* substitutional Se on the Si site at the WSi₂(110)/Si(111) interface, areal density 1.95 × 10¹⁴ cm⁻²: r2SCAN (remark: the contact is strongly strained; a lone dopant may differ; an idealized interface; this method failed its lab check) solute segregation energy ΔE_seg referenced to a bulk-like site in Si -1.85 eV, bulk-to-interface segregation energy ΔE_seg (WSi₂ bulk reference) -3.25 eV, partition energy ΔE_part (WSi₂ − Si) 1.41 eV